Relaxed structures from a DFT study of interstitial Ti at the 90° Shockley partial in Si (Fd-3m)

They can include metastable forms and reference structures, such as a clean host or a free molecule. Learned potentials proposed many of the starting structures, and made any amorphous part.

The defect in the dipole's cell (Si576Ti, net moment 2 μB), relaxed in r2SCAN:
577
Lattice="18.8433 -18.9121 -0.0004 21.0148 18.9121 -0.0003 0 0 15.3992" pbc="T T T"
Si 16.466 -12.987 0.043
Si 23.086 -12.995 0.045
Si 18.678 -12.202 0.037
Si 25.257 -12.161 0.04
Si 11.926 -9.86 0.026
Si 18.636 -9.843 -0.001
Si 7.473 -6.662 0.048
Si 9.703 -5.792 0.044
Si 30.708 5.78 0.026
Si 32.948 6.648 0.04
Si 26.252 9.054 0.005
Si 28.493 9.85 0.031
Si 15.151 12.204 0.014
Si 21.751 12.211 0.033
Si 17.334 13.012 0.029
Si 23.968 12.994 0.044
Si 21.016 -16.155 0.095
Si 16.583 -15.345 0.083
Si 9.694 -3.376 0.066
Si 5.069 -2.752 0.103
Si 31.724 -2.773 0.054
Si 35.395 2.756 0.107
Si 8.651 2.898 0.128
Si 30.744 3.354 0.058
Si 4.347 3.565 0.098
Si 17.235 15.364 0.074
Si 23.873 15.354 0.084
Si 19.418 16.161 0.081
Si 37.966 -0.392 0.16
Si 2.492 0.4 0.181
Si 35.711 0.403 0.212
Si 31.159 -0.476 0.29
Si 4.747 -0.395 0.254
Si 9.095 0.619 0.529
Si 11.362 0.631 1.425
Si 28.973 -0.604 1.573
Si 15.735 -0.395 1.698
Si 26.404 -3.598 1.837
Si 13.143 -3.475 1.825
Si 19.88 -3.545 1.842
Si 28.612 -2.9 1.834
Si 15.442 -2.741 1.824
Si 22.111 -2.742 1.842
Si 22.354 -0.389 1.799
Si 17.993 0.399 1.769
Si 24.594 0.405 1.774
Si 18.277 2.749 1.824
Si 24.959 2.743 1.839
Si 11.778 2.913 1.785
Si 13.991 3.601 1.806
Si 20.513 3.552 1.842
Si 14.052 5.94 1.846
Si 15.292 -9.842 1.927
Si 21.942 -9.848 1.922
Si 28.519 -9.797 1.873
Si 17.522 -9.057 1.918
Si 24.137 -9.043 1.915
Si 30.736 -6.798 1.879
Si 17.549 -6.695 1.88
Si 24.149 -6.702 1.879
Si 13.08 -5.857 1.879
Si 19.779 -5.904 1.876
Si 26.352 -5.933 1.862
Si 32.892 -5.928 1.934
Si 27.274 3.471 1.859
Si 20.625 5.912 1.873
Si 27.338 5.854 1.889
Si 16.254 6.718 1.864
Si 22.859 6.7 1.886
Si 9.687 6.799 1.864
Si 16.272 9.066 1.898
Si 22.894 9.063 1.919
Si 11.905 9.802 1.875
Si 25.127 9.843 1.933
Si 18.472 9.861 1.913
Si 18.434 12.215 1.949
Si 17.711 -16.144 2.015
Si 19.905 -15.351 2.012
Si 13.092 -13.021 1.972
Si 19.791 -12.996 1.968
Si 15.319 -12.212 1.96
Si 21.987 -12.201 1.963
Si 10.813 -9.033 1.954
Si 10.824 -6.627 1.956
Si 6.318 -5.892 1.978
Si 32.814 -3.58 1.972
Si 6.247 -3.519 2.015
Si 8.466 -2.652 2.026
Si 34.969 -2.747 2
Si 31.963 2.651 2.016
Si 5.446 2.766 2.033
Si 34.184 3.522 2.001
Si 7.572 3.66 2.04
Si 7.51 5.991 1.97
Si 29.598 6.614 1.954
Si 29.611 9.023 1.953
Si 25.105 12.214 1.965
Si 20.635 13.003 1.961
Si 20.533 15.359 2.001
Si 22.732 16.147 2.014
Si 1.421 -0.403 2.097
Si 34.573 -0.405 2.12
Si 39.028 0.408 2.083
Si 32.258 0.3 2.219
Si 5.817 0.419 2.201
Si 8.094 -0.313 2.387
Si 12.372 -0.304 3.422
Si 27.971 0.307 3.533
Si 14.663 0.408 3.598
Si 12.021 -2.647 3.741
Si 19.057 -0.397 3.708
Si 25.696 -0.396 3.661
Si 21.305 0.411 3.729
Si 14.995 2.752 3.724
Si 10.775 3.76 3.736
Si 18.636 -9.844 3.847
Si 25.223 -9.826 3.843
Si 14.166 -9.051 3.847
Si 20.849 -9.051 3.841
Si 27.419 -9.05 3.8
Si 14.192 -6.67 3.809
Si 20.874 -6.693 3.805
Si 27.416 -6.732 3.787
Si 29.635 -6.056 3.787
Si 16.445 -5.903 3.8
Si 23.087 -5.89 3.8
Si 29.637 -3.753 3.762
Si 16.54 -3.54 3.757
Si 23.183 -3.535 3.768
Si 18.798 -2.75 3.763
Si 25.401 -2.744 3.753
Si 28.391 2.642 3.777
Si 21.602 2.76 3.763
Si 17.215 3.548 3.751
Si 23.867 3.547 3.772
Si 17.318 5.907 3.787
Si 23.967 5.909 3.807
Si 10.781 6.066 3.777
Si 13 6.742 3.778
Si 19.535 6.703 3.801
Si 26.225 6.667 3.821
Si 13.001 9.061 3.801
Si 19.566 9.062 3.834
Si 21.783 9.85 3.848
Si 15.189 9.862 3.823
Si 21.02 -16.154 3.943
Si 16.561 -15.35 3.926
Si 16.459 -12.991 3.889
Si 23.088 -12.993 3.894
Si 18.673 -12.204 3.885
Si 25.258 -12.159 3.889
Si 11.928 -9.854 3.878
Si 7.474 -6.664 3.897
Si 9.703 -5.793 3.894
Si 9.694 -3.376 3.915
Si 31.759 -2.867 3.942
Si 35.364 2.756 3.933
Si 30.728 3.372 3.906
Si 4.35 3.567 3.947
Si 30.717 5.787 3.891
Si 32.948 6.659 3.892
Si 26.255 9.048 3.853
Si 28.494 9.848 3.879
Si 15.151 12.202 3.856
Si 21.751 12.209 3.881
Si 17.333 13.011 3.876
Si 23.969 12.992 3.894
Si 17.231 15.363 3.917
Si 23.873 15.352 3.932
Si 19.412 16.163 3.927
Si 5.069 -2.754 3.951
Si 37.932 -0.393 3.997
Si 2.501 0.402 4.021
Si 35.661 0.396 4.031
Si 8.651 2.897 3.978
Si 4.753 -0.396 4.099
Si 31.294 -0.588 4.28
Si 9.094 0.619 4.38
Si 29.064 -0.616 5.342
Si 11.36 0.63 5.276
Si 15.734 -0.394 5.552
Si 22.394 -0.386 5.644
Si 17.992 0.401 5.625
Si 24.653 0.404 5.61
Si 11.776 2.912 5.636
Si 28.519 -9.794 5.722
Si 30.733 -6.781 5.721
Si 17.554 -6.692 5.729
Si 24.159 -6.693 5.728
Si 13.08 -5.855 5.729
Si 19.785 -5.9 5.725
Si 26.364 -5.923 5.708
Si 26.426 -3.585 5.678
Si 13.142 -3.474 5.676
Si 19.888 -3.541 5.691
Si 28.642 -2.899 5.664
Si 15.441 -2.74 5.676
Si 22.123 -2.736 5.689
Si 24.969 2.748 5.694
Si 18.28 2.751 5.674
Si 27.273 3.478 5.706
Si 13.989 3.6 5.657
Si 20.519 3.552 5.692
Si 14.052 5.938 5.697
Si 20.627 5.911 5.724
Si 27.339 5.856 5.745
Si 16.252 6.721 5.714
Si 22.863 6.697 5.737
Si 9.688 6.802 5.714
Si 16.271 9.07 5.748
Si 11.902 9.815 5.722
Si 13.097 -13.017 5.82
Si 19.793 -12.993 5.815
Si 15.323 -12.209 5.809
Si 21.989 -12.198 5.811
Si 15.294 -9.839 5.776
Si 21.947 -9.844 5.77
Si 17.525 -9.055 5.767
Si 10.813 -9.029 5.804
Si 24.142 -9.037 5.763
Si 10.824 -6.624 5.807
Si 32.909 -5.964 5.799
Si 6.318 -5.895 5.828
Si 34.188 3.525 5.846
Si 7.511 5.993 5.82
Si 29.597 6.624 5.806
Si 29.609 9.028 5.806
Si 22.896 9.06 5.769
Si 25.131 9.836 5.785
Si 18.472 9.86 5.761
Si 18.435 12.213 5.795
Si 25.107 12.209 5.815
Si 20.635 13.003 5.808
Si 20.532 15.358 5.845
Si 17.709 -16.142 5.853
Si 19.904 -15.349 5.856
Si 32.85 -3.634 5.852
Si 6.246 -3.521 5.864
Si 34.986 -2.755 5.856
Si 8.466 -2.653 5.876
Si 1.426 -0.401 5.929
Si 39.038 0.411 5.903
Si 31.968 2.657 5.856
Si 5.448 2.767 5.882
Si 7.573 3.662 5.89
Si 22.732 16.149 5.859
Si 34.624 -0.407 5.994
Si 5.816 0.419 6.049
Si 32.335 0.313 6.149
Si 8.093 -0.314 6.237
Si 12.367 -0.304 7.272
Si 28.079 0.296 7.367
Si 14.657 0.408 7.448
Si 25.768 -0.397 7.496
Si 27.422 -9.043 7.65
Si 27.422 -6.722 7.637
Si 29.641 -6.042 7.637
Si 16.447 -5.901 7.648
Si 23.095 -5.884 7.648
Si 29.649 -3.735 7.61
Si 16.544 -3.538 7.606
Si 23.197 -3.528 7.614
Si 18.804 -2.748 7.611
Si 25.419 -2.738 7.595
Si 12.019 -2.647 7.592
Si 19.074 -0.396 7.556
Si 21.332 0.408 7.574
Si 28.416 2.643 7.615
Si 14.993 2.752 7.573
Si 21.607 2.759 7.616
Si 23.873 3.542 7.627
Si 17.212 3.55 7.598
Si 10.775 3.761 7.586
Si 17.317 5.909 7.635
Si 10.78 6.066 7.627
Si 12.998 6.746 7.626
Si 19.533 6.705 7.649
Si 13 9.066 7.647
Si 16.468 -12.984 7.737
Si 23.089 -12.991 7.742
Si 18.681 -12.198 7.734
Si 25.259 -12.156 7.738
Si 11.931 -9.849 7.727
Si 18.641 -9.839 7.696
Si 25.226 -9.822 7.692
Si 14.169 -9.047 7.696
Si 20.855 -9.046 7.69
Si 7.473 -6.664 7.749
Si 14.194 -6.667 7.658
Si 20.881 -6.688 7.654
Si 9.703 -5.793 7.745
Si 30.726 5.794 7.739
Si 23.97 5.905 7.66
Si 26.23 6.658 7.68
Si 32.956 6.666 7.74
Si 26.256 9.043 7.709
Si 19.566 9.063 7.683
Si 28.494 9.848 7.733
Si 15.192 9.854 7.683
Si 21.782 9.851 7.695
Si 15.159 12.191 7.726
Si 21.751 12.211 7.729
Si 17.34 13.003 7.727
Si 23.968 12.994 7.741
Si 21.02 -16.153 7.788
Si 16.575 -15.342 7.771
Si 9.693 -3.376 7.766
Si 31.782 -2.872 7.796
Si 5.069 -2.753 7.8
Si 37.993 -0.389 7.833
Si 35.383 2.765 7.773
Si 8.65 2.897 7.827
Si 30.746 3.383 7.753
Si 4.351 3.568 7.795
Si 17.244 15.352 7.77
Si 23.872 15.354 7.779
Si 19.423 16.16 7.777
Si 4.748 -0.395 7.946
Si 2.495 0.402 7.866
Si 35.757 0.415 7.857
Si 31.376 -0.589 8.176
Si 9.092 0.619 8.23
Si 11.357 0.631 9.127
Si 29.135 -0.604 9.238
Si 15.732 -0.395 9.396
Si 26.431 -3.574 9.528
Si 13.142 -3.475 9.525
Si 19.893 -3.539 9.538
Si 28.647 -2.883 9.514
Si 15.44 -2.741 9.523
Si 22.13 -2.736 9.535
Si 22.426 -0.39 9.489
Si 17.99 0.401 9.464
Si 24.705 0.389 9.456
Si 24.98 2.735 9.547
Si 18.275 2.751 9.519
Si 11.776 2.913 9.486
Si 13.989 3.601 9.506
Si 20.511 3.554 9.535
Si 14.051 5.94 9.546
Si 15.3 -9.832 9.624
Si 21.95 -9.841 9.62
Si 28.52 -9.793 9.571
Si 17.53 -9.05 9.616
Si 24.144 -9.033 9.613
Si 30.736 -6.779 9.57
Si 17.557 -6.688 9.578
Si 24.163 -6.688 9.577
Si 13.08 -5.856 9.578
Si 19.788 -5.898 9.573
Si 26.368 -5.914 9.558
Si 27.293 3.445 9.557
Si 27.35 5.836 9.603
Si 20.624 5.913 9.571
Si 16.254 6.717 9.567
Si 22.858 6.701 9.582
Si 9.687 6.803 9.563
Si 16.274 9.063 9.604
Si 22.894 9.064 9.617
Si 11.903 9.817 9.57
Si 25.127 9.844 9.631
Si 18.474 9.858 9.613
Si 18.438 12.212 9.649
Si 17.72 -16.14 9.698
Si 19.912 -15.346 9.704
Si 13.11 -13.004 9.666
Si 19.796 -12.991 9.664
Si 15.334 -12.2 9.657
Si 21.992 -12.195 9.661
Si 10.815 -9.031 9.655
Si 10.824 -6.625 9.658
Si 6.316 -5.891 9.678
Si 32.909 -5.949 9.659
Si 32.84 -3.612 9.729
Si 6.245 -3.518 9.714
Si 34.993 -2.761 9.701
Si 8.464 -2.652 9.726
Si 32.007 2.664 9.687
Si 5.444 2.767 9.732
Si 34.212 3.544 9.686
Si 7.571 3.661 9.739
Si 7.51 5.993 9.669
Si 29.605 6.615 9.658
Si 29.612 9.024 9.658
Si 25.104 12.215 9.663
Si 20.638 13.002 9.659
Si 20.539 15.357 9.697
Si 22.737 16.149 9.711
Si 1.436 -0.401 9.785
Si 34.738 -0.403 9.793
Si 39.053 0.413 9.762
Si 5.81 0.419 9.899
Si 32.516 0.354 9.945
Si 8.088 -0.313 10.087
Si 12.369 -0.304 11.121
Si 28.135 0.255 11.285
Si 14.66 0.408 11.296
Si 25.42 -2.736 11.45
Si 12.02 -2.647 11.441
Si 19.067 -0.397 11.392
Si 25.781 -0.391 11.382
Si 21.32 0.409 11.4
Si 14.994 2.752 11.423
Si 17.214 3.547 11.449
Si 10.774 3.762 11.436
Si 18.642 -9.838 11.546
Si 25.226 -9.823 11.542
Si 14.17 -9.049 11.546
Si 20.855 -9.046 11.54
Si 27.422 -9.044 11.498
Si 14.194 -6.668 11.507
Si 20.88 -6.687 11.502
Si 27.421 -6.723 11.485
Si 29.642 -6.042 11.485
Si 16.447 -5.902 11.497
Si 23.093 -5.886 11.498
Si 29.652 -3.735 11.451
Si 16.543 -3.539 11.454
Si 23.196 -3.527 11.464
Si 18.802 -2.749 11.456
Si 28.415 2.639 11.519
Si 21.595 2.76 11.455
Si 23.855 3.547 11.459
Si 17.318 5.905 11.487
Si 23.964 5.909 11.502
Si 10.78 6.067 11.476
Si 12.998 6.747 11.476
Si 19.534 6.704 11.5
Si 26.221 6.67 11.515
Si 13 9.068 11.497
Si 19.566 9.062 11.535
Si 15.192 9.855 11.534
Si 21.783 9.852 11.546
Si 21.018 -16.153 11.641
Si 16.594 -15.34 11.617
Si 16.472 -12.982 11.586
Si 23.088 -12.992 11.593
Si 18.684 -12.197 11.584
Si 25.259 -12.157 11.588
Si 11.931 -9.854 11.578
Si 7.472 -6.661 11.598
Si 9.702 -5.792 11.594
Si 9.693 -3.375 11.615
Si 31.741 -2.774 11.637
Si 35.41 2.76 11.6
Si 30.767 3.361 11.6
Si 4.349 3.567 11.646
Si 30.727 5.785 11.598
Si 32.96 6.658 11.59
Si 26.253 9.051 11.55
Si 28.492 9.851 11.579
Si 15.158 12.193 11.577
Si 21.751 12.211 11.582
Si 17.34 13.006 11.579
Si 23.968 12.995 11.593
Si 17.248 15.357 11.619
Si 23.873 15.355 11.632
Si 19.428 16.159 11.629
Si 5.069 -2.752 11.652
Si 38.004 -0.392 11.695
Si 2.494 0.402 11.726
Si 35.771 0.414 11.71
Si 8.65 2.898 11.677
Si 4.747 -0.395 11.801
Si 31.381 -0.443 11.836
Si 9.091 0.619 12.079
Si 11.358 0.63 12.976
Si 15.736 -0.395 13.245
Si 28.839 -0.829 13.269
Si 22.376 -0.386 13.326
Si 17.995 0.399 13.312
Si 24.627 0.408 13.281
Si 11.776 2.912 13.335
Si 28.52 -9.79 13.421
Si 30.734 -6.773 13.421
Si 17.554 -6.69 13.427
Si 24.133 -6.72 13.429
Si 26.333 -5.967 13.412
Si 13.08 -5.857 13.428
Si 19.785 -5.9 13.423
Si 26.356 -3.643 13.388
Si 13.143 -3.475 13.374
Si 19.887 -3.541 13.386
Si 28.586 -3.088 13.403
Si 15.442 -2.741 13.373
Si 22.12 -2.737 13.383
Si 18.278 2.749 13.37
Si 24.934 2.75 13.386
Si 27.228 3.489 13.397
Si 13.989 3.6 13.355
Si 20.515 3.552 13.386
Si 14.052 5.939 13.395
Si 20.625 5.911 13.421
Si 27.324 5.867 13.442
Si 16.254 6.716 13.416
Si 22.859 6.699 13.432
Si 9.688 6.805 13.413
Si 11.903 9.82 13.42
Si 13.115 -13.001 13.52
Si 19.79 -12.998 13.516
Si 15.341 -12.199 13.509
Si 21.985 -12.206 13.512
Si 21.937 -9.855 13.47
Si 15.3 -9.832 13.475
Si 17.53 -9.051 13.467
Si 24.13 -9.056 13.464
Si 10.812 -9.032 13.503
Si 10.824 -6.626 13.507
Si 6.317 -5.891 13.528
Si 32.9 -5.926 13.495
Si 32.82 -3.58 13.541
Si 34.985 -2.759 13.547
Ti 30.105 1.171 13.515
Si 34.306 3.547 13.54
Si 7.511 5.994 13.519
Si 29.587 6.621 13.5
Si 29.607 9.028 13.504
Si 16.274 9.062 13.453
Si 22.894 9.062 13.467
Si 25.128 9.842 13.48
Si 18.473 9.86 13.464
Si 18.437 12.214 13.501
Si 25.105 12.213 13.513
Si 20.637 13.003 13.512
Si 17.71 -16.144 13.559
Si 19.904 -15.352 13.56
Si 6.245 -3.518 13.565
Si 8.465 -2.652 13.576
Si 1.428 -0.401 13.645
Si 39.04 0.41 13.632
Si 32.102 2.748 13.567
Si 5.445 2.767 13.583
Si 7.572 3.662 13.59
Si 20.537 15.358 13.552
Si 22.735 16.149 13.564
Si 34.738 -0.399 13.655
Si 32.507 0.296 13.76
Si 5.811 0.42 13.752
Si 8.09 -0.313 13.938
Si 12.371 -0.304 14.97
Si 14.664 0.407 15.145
Si 19.062 -0.398 15.248
Si 25.601 -0.404 15.223
Si 27.849 0.265 15.162
Si 27.413 -6.735 15.341
Si 16.445 -5.904 15.348
Si 16.542 -3.541 15.305
Si 23.168 -3.542 15.318
Si 18.801 -2.751 15.308
Si 25.384 -2.759 15.309
Si 12.021 -2.647 15.291
Si 21.312 0.41 15.261
Si 28.343 2.623 15.292
Si 14.995 2.752 15.272
Si 21.594 2.76 15.313
Si 17.215 3.546 15.299
Si 23.854 3.549 15.323
Si 10.775 3.762 15.285
Si 17.319 5.904 15.336
Si 10.781 6.067 15.326
Si 12.999 6.746 15.324
Si 19.535 6.703 15.35
Si 13 9.067 15.345
Si 25.221 -9.829 15.394
Si 14.166 -9.054 15.396
Si 20.849 -9.053 15.391
Si 27.418 -9.053 15.351
Si 14.191 -6.672 15.357
Si 20.869 -6.695 15.355
Si 29.639 -6.074 15.353
Si 23.08 -5.897 15.35
Si 29.647 -3.777 15.358
Si 23.963 5.91 15.356
Si 26.218 6.674 15.374
Si 19.566 9.062 15.384
Si 15.189 9.863 15.377
Si 21.783 9.851 15.397
